[RPBE] Ni-site S in the Σ5 (210)/[001] symmetric tilt GB of NiAl with the CsCl structure, solute coverage 1.36 atoms/nm² (remark: not checked against measurements): segregation energy from the same sort of site in bulk NiAl (negative if bound) at the most stable site = -1.23 eV